First-principles data

Pd4Ru3 (space group C2/m)
functional: BEEF-vdW
ΔEf: 0.15 eV/atom

BeS3Se3Zn5 (space group Cm), As substituting for S (AsS) (site 2 of 3), 1/9 substitution
functional: HSE06 hybrid DFT
ΔE_sub: 2.66 eV

Ca3Pt4Si2 (space group C2/m)
functional: DFT (PBEsol)
remark: without LO-TO splitting
highest Γ-point phonon frequency: 369 cm^-1

AuGaSe2 (space group P42/m)
functional: DFT (PBEsol)
average volume per atom: 29.2 A^3/atom